DFT results

crystal & space group & case & method & result & expt. \\
\hline
Ta2O5 & Cmmm & +1% (100) biaxial strain & PBE & softest optical mode frequency at q = 0 (negative if unstable) -132.4 cm-1; ⟨ε_∞⟩ 5.488; zero-frequency electronic refractive index (directional average) 2.343 & unstrained Ta2O5 (phase not stated): electronic permittivity = 4.84 (from refractive index squared), refractive index = 2.28 (at 400 nm) \\
NbWS4 & P-6m2 & +1.6% (0001) biaxial strain & GFN1-xTB (tight binding) & average volume per atom 17.3 Å^3/atom & - \\
GaAlAs2 & R3m & at the lattice parameters of GaAlP2 & HSE06@PBE & calculated energy band gap 1.92 eV & - \\
Gd2Pt2In & Pbam & - & PBE+U & net spin moment 2.88 μB per atom & - \\